Simulation summary

Formula & Symmetry & System & Functional & Result \\
\hline
TiSi & - & film with its surfaces parallel to the (010) planes, about 8 Å thick, with Zr for the outermost Ti & PBE & density of states within about 0.2 eV of the Fermi level 0.636 states/eV per atom \\
ordered In0.8Al0.2P0.6Sb0.1As0.3 & Pm, no. 6 & - & LDA & theoretical band gap 0.0 eV \\
GaAlNP & P3m1 & O substituting for N, 1 in 9 & PBE & theoretical gap between filled and empty levels 0.000 eV \\
Bi2O2Se & I4/mmm, no. 139 & (101) surface plane, 3.7 Å film & revPBE+D3(BJ) & electron affinity 3.0 eV \\